grain boundary diffusion of Bi along the Σ5 (210)[001] symmetric tilt grain boundary in fcc Cu
functional: PBEsol
remark: the same calculation in r2SCAN missed its lab check
diffusion activation energy along [001], including any defect formation: 1.78 eV
diffusion activation energy along [12̄0], including any defect formation: 2.00 eV

Mn diffusion along the Σ5 (210)[001] symmetric tilt grain boundary in fcc Ir
functional: PBEsol
remark: the same calculation in r2SCAN missed its lab check
diffusion activation energy along [001], including any defect formation: 2.46 eV
diffusion activation energy along [12̄0], including any defect formation: 3.12 eV
activation energy difference relative to bulk diffusion, along the easiest direction: -2.08 eV
activation enthalpy of s·δ·Dgb relative to volume diffusion, lowest-energy direction: -2.14 eV

Si diffusion along the Σ11 (113)[1-10] symmetric tilt grain boundary in bcc Mo
functional: PBEsol
remark: the same calculation in r2SCAN missed its lab check
diffusion activation energy along [11̄0], including any defect formation: 1.85 eV
diffusion activation energy along [332̄], including any defect formation: 3.23 eV
activation energy difference relative to bulk diffusion, along the easiest direction: -2.22 eV
activation enthalpy of s·δ·Dgb relative to volume diffusion, lowest-energy direction: -3.46 eV

selenium diffusion in the Rh lattice
functional: r²SCAN
remark: this method missed its lab check
diffusion activation energy Q, including any defect formation: 2.62 eV

boundary diffusion of Cr in hcp Ru along the (101̄2)[12̄10] symmetric tilt boundary
functional: RPBE
remark: the same calculation in r2SCAN missed its lab check
diffusion activation energy along [12̄10], including any defect formation: 3.50 eV
diffusion activation energy along [101̄1̄], including any defect formation: 3.86 eV

Si diffusion along the W Σ13(510)[001] symmetric tilt GB (bcc)
functional: RPBE
remark: the same calculation in r2SCAN missed its lab check; may depend on the cell's width
diffusion activation energy along [15̄0], including any defect formation: 4.90 eV
activation energy difference relative to bulk diffusion, along the easiest direction: -1.33 eV
activation enthalpy of s·δ·Dgb relative to volume diffusion, lowest-energy direction: -3.22 eV

Mg diffusion along the coincidence interface of Cu(111) with Ti-terminated TiN(111), matched at 4:3 surface cells, rotated by 30°, TiN strained by -2.4% and -2.4%
functional: RPBE
remark: the same calculation in r2SCAN missed its lab check; an idealized interface
diffusion activation energy along [1̄01], including any defect formation: 1.30 eV
diffusion activation energy along [12̄1], including any defect formation: 1.30 eV
activation energy difference relative to bulk diffusion, along the easiest direction: -0.25 eV
activation enthalpy of s·δ·Dgb relative to volume diffusion, lowest-energy direction: -0.31 eV

H diffusion along the coincidence interface of Ru(0001) with N-terminated wurtzite AlN(000-1), matched at 4:3 surface cells, rotated by 30°, AlN strained by 0.5% and 0.5%
functional: RPBE
remark: the same calculation in r2SCAN missed its lab check; an idealized interface
diffusion activation energy along [21̄1̄0], including any defect formation: 0.49 eV
diffusion activation energy along [011̄0], including any defect formation: 0.49 eV
activation energy difference relative to bulk diffusion, along the easiest direction: -0.01 eV
activation enthalpy of s·δ·Dgb relative to volume diffusion, lowest-energy direction: -0.03 eV

interfacial diffusion of Cl at the Rh(111)/β-Si₃N₄(0001) coincidence interface, near-coincidence 25:3 cell, rotated through 30°, Si₃N₄ layer under 2% and 2% in-plane strain
functional: PBEsol
remark: the same calculation in r2SCAN missed its lab check; an idealized interface
diffusion activation energy along [1̄01], including any defect formation: 3.17 eV
diffusion activation energy along [12̄1], including any defect formation: 3.17 eV
activation energy difference relative to bulk diffusion, along the easiest direction: 0.00 eV
activation enthalpy of s·δ·Dgb relative to volume diffusion, lowest-energy direction: -2.22 eV